First-principles data

Formula; Space group; System; Functional; Remark; Result
ordered Sc₀.₅Ga₀.₅N; P3m1, trigonal; lattice fixed to that of AlGaN₂; GGA-PBE; -; "mean distance to the nearest neighbour 1.904 Å; mean distance from the Sc site to its 4 nearest neighbours 1.977 Å"
ordered Hg₀.₅Zn₀.₅Se; P3m1, trigonal; -; optB88-vdW; doubtful; "elastic constant C44 12.71 GPa; Poisson's ratio (Hill average) 0.393; longitudinal speed of sound in a polycrystal 3.382 km/s; transverse speed of sound in a polycrystal 1.420 km/s; elastic Debye temperature 160.4 K"